First-principles data

| crystal | symmetry | functional | result |
|---|---|---|---|
| LaBi3O6 | C2 | r2SCAN+rVV10 | ρ 8.00 g cm⁻³; ΔE vs. competing phases 42 meV/atom; cohesive energy 4.83 eV/atom |
| Cu2MoTe5 | P1 | r2SCAN+rVV10 | ρ 6.92 g cm⁻³; ΔE vs. competing phases 51 meV/atom; cohesive energy 3.45 eV/atom; electronic density of states at the Fermi level N(EF) 0.30 per eV per atom |
| trigonal Cs2TeO3 | P-3m1 | DFT (r2SCAN) | ρ 4.55 g cm⁻³; ΔE vs. competing phases -118 meV/atom; cohesive energy 3.64 eV/atom |
| orthorhombic ZnGa2SiO6 | Cmcm | DFT (r2SCAN) | ρ 5.40 g cm⁻³; cohesive energy 5.16 eV/atom |
| triclinic Li31Mg8Mn7N28 | P1 | r2SCANh | ρ 2.69 g cm⁻³; ΔE vs. competing phases 44 meV/atom |
| SrLa3SbSe4 | C2/c | DFT (r2SCAN) | ρ 5.97 g cm⁻³; ΔE vs. competing phases 39 meV/atom; cohesive energy 5.05 eV/atom |
| tetragonal BaCa2O3 | I4/mmm | DFT (r2SCAN) | ρ 4.40 g cm⁻³; ΔE vs. competing phases 155 meV/atom; cohesive energy 5.37 eV/atom |
| orthorhombic Ti2TaC3 | Pnma | DFT (r2SCAN) | ρ 8.25 g cm⁻³; ΔE vs. competing phases -2 meV/atom; cohesive energy 7.64 eV/atom; electronic density of states at the Fermi level N(EF) 0.25 per eV per atom |